Simulation summary

Compound, Space group, Functional, Result
CrO3, Ama2, r2SCAN+rVV10, mean Cr on-site force constant 943 N/m; mean O on-site force constant 300 N/m
CsGdSiS4, P212121, r2SCAN+rVV10, mean Cs on-site force constant 29 N/m; mean Gd on-site force constant 125 N/m; mean Si on-site force constant 323 N/m; mean S on-site force constant 141 N/m
ScGa(BO₃)₂, #148, r2SCAN meta-GGA, mean Sc on-site force constant 232 N/m; mean Ga on-site force constant 259 N/m; mean B on-site force constant 620 N/m; mean O on-site force constant 346 N/m
Ca3CrN3, Cmcm, r2SCAN meta-GGA, mean Ca on-site force constant 118 N/m; mean Cr on-site force constant 419 N/m; mean N on-site force constant 184 N/m
Ta₂FeB₂, #127, r2SCAN meta-GGA, mean Ta on-site force constant 327 N/m; mean Fe on-site force constant 192 N/m; mean B on-site force constant 218 N/m
Rb2SrV4O12, P4/nbm, r2SCAN meta-GGA, mean Rb on-site force constant 34 N/m; mean Sr on-site force constant 96 N/m; mean V on-site force constant 800 N/m; mean O on-site force constant 256 N/m
B₂SO₆, #72, r2SCAN meta-GGA, mean B on-site force constant 489 N/m; mean S on-site force constant 1248 N/m; mean O on-site force constant 435 N/m
LiInSi₂O₆ pyroxene, -, r2SCAN meta-GGA, mean Li on-site force constant 58 N/m; mean In on-site force constant 299 N/m; mean Si on-site force constant 733 N/m; mean O on-site force constant 330 N/m
Sr₂TeI₂, #164, r2SCAN+rVV10, mean Sr on-site force constant 65 N/m; mean Te on-site force constant 67 N/m; mean I on-site force constant 42 N/m
BaCu₂Se₂, #139, r2SCAN meta-GGA, mean Ba on-site force constant 51 N/m; mean Cu on-site force constant 35 N/m; mean Se on-site force constant 95 N/m
L12 FePt₃, -, r2SCAN meta-GGA, mean Fe on-site force constant 101 N/m; mean Pt on-site force constant 194 N/m
GeAs2Te4, Pnma, r2SCAN+rVV10, mean Ge on-site force constant 62 N/m; mean As on-site force constant 81 N/m; mean Te on-site force constant 78 N/m
Ca₅Ta₄O₁₅, #165, r2SCAN meta-GGA, mean Ca on-site force constant 122 N/m; mean Ta on-site force constant 544 N/m; mean O on-site force constant 216 N/m
CaB2S4, Cccm, r2SCAN meta-GGA, mean Ca on-site force constant 65 N/m; mean B on-site force constant 251 N/m; mean S on-site force constant 190 N/m
K3U2ZrO9, P3m1, r2SCAN+U, mean K on-site force constant 42 N/m; mean U on-site force constant 550 N/m; mean Zr on-site force constant 298 N/m; mean O on-site force constant 138 N/m
CrMoS₄, #187, r2SCAN+rVV10, mean Cr on-site force constant 269 N/m; mean Mo on-site force constant 430 N/m; mean S on-site force constant 188 N/m
Ta₃W(PO₄)₆, #146, r2SCAN+U, mean Ta on-site force constant 597 N/m; mean W on-site force constant 433 N/m; mean P on-site force constant 1012 N/m; mean O on-site force constant 373 N/m
SrMnSbO₆, #149, r2SCAN+U, mean Sr on-site force constant 78 N/m; mean Mn on-site force constant 335 N/m; mean Sb on-site force constant 402 N/m; mean O on-site force constant 196 N/m
InTeBr, #14, r2SCAN+rVV10, mean In on-site force constant 127 N/m; mean Te on-site force constant 109 N/m; mean Br on-site force constant 55 N/m
Nb₃Rh, #223, r2SCAN meta-GGA, mean Nb on-site force constant 178 N/m; mean Rh on-site force constant 131 N/m
AgCu₂SbS₄, #121, r2SCAN meta-GGA, mean Ag on-site force constant 47 N/m; mean Cu on-site force constant 56 N/m; mean Sb on-site force constant 218 N/m; mean S on-site force constant 122 N/m
GaGeAsSe, P3m1, r2SCAN+rVV10, mean Ga on-site force constant 155 N/m; mean Ge on-site force constant 197 N/m; mean As on-site force constant 157 N/m; mean Se on-site force constant 129 N/m
ZrNiAl-type LaPdSn, -, r2SCAN meta-GGA, mean La on-site force constant 93 N/m; mean Pd on-site force constant 61 N/m; mean Sn on-site force constant 98 N/m
Ca₄VF₁₀, #12, r2SCAN+U, mean Ca on-site force constant 143 N/m; mean V on-site force constant 160 N/m; mean F on-site force constant 94 N/m
La₆Cu₆O₁₇, #149, r2SCAN meta-GGA, mean La on-site force constant 179 N/m; mean Cu on-site force constant 306 N/m; mean O on-site force constant 158 N/m
Zr₃Ni₄Bi₂Sb₂, #121, r2SCAN meta-GGA, mean Zr on-site force constant 184 N/m; mean Ni on-site force constant 135 N/m; mean Bi on-site force constant 153 N/m; mean Sb on-site force constant 169 N/m
C₄H₇ON, #2, r2SCAN+rVV10, mean C on-site force constant 825 N/m; mean H on-site force constant 230 N/m; mean O on-site force constant 427 N/m; mean N on-site force constant 795 N/m
Y₂Cu₂O₅, #12, r2SCAN meta-GGA, mean Y on-site force constant 189 N/m; mean Cu on-site force constant 251 N/m; mean O on-site force constant 171 N/m
MgB₂C₂, #64, r2SCAN meta-GGA, mean Mg on-site force constant 123 N/m; mean B on-site force constant 456 N/m; mean C on-site force constant 457 N/m
Zn₃MnSe₄, #215, r2SCAN meta-GGA, mean Zn on-site force constant 94 N/m; mean Mn on-site force constant 109 N/m; mean Se on-site force constant 132 N/m
Ca₃Al₃N₅, #2, r2SCAN meta-GGA, mean Ca on-site force constant 125 N/m; mean Al on-site force constant 359 N/m; mean N on-site force constant 247 N/m
CuMgP₄O₁₂, #15, r2SCAN meta-GGA, mean Cu on-site force constant 195 N/m; mean Mg on-site force constant 158 N/m; mean P on-site force constant 1037 N/m; mean O on-site force constant 400 N/m